ordered GaP0.2As0.8 (I-4m2), +1.6% biaxial strain in (001), no Poisson relaxation | TM (remark: doubtful: the cell isn't fully relaxed) | energy relative to the unstrained cell: 6.310 meV/atom | mean in-plane stress, positive in tension: 2.700 GPa